Computed values

With r²SCAN, we obtain for cleavage through a sheet of Cd on Rh sites in the (111) plane of Rh (Fm-3m) (4.0 Cd per nm² or 1 per 4 primitive cells of the plane, neutral cell, cut between atomic planes 2.19 Å apart) (remark: not checked against measurements; r2SCAN probably overstates the clean faces' magnetism) a change in unrelaxed cleavage energy per Cd atom with respect to the pristine crystal of -0.80 eV, a critical cleavage stress σc for rigid separation of 30.3 GPa and a relative change in peak traction with respect to the pure crystal of -12.2 %.